Simulation summary

formula, space group, functional, formation enthalpy [eV atom⁻¹]
Cd3 Se5 Sn1 Zn1, R3m, PET-OMat-S (machine-learned potential), -0.44